Computed values

Cu (Fm-3m, No. 225), Ag-F complex formed by replacing two Cu atoms with one Ag and one F, separated by 3.02 Å, their lattice sites by 3.57 Å, 4 host atoms adjacent to both, 108-site supercell
functional: r²SCAN
shortest fluorine-copper distance: 2.21 angstrom
displacement of F from the ideal lattice site: 0.57 angstrom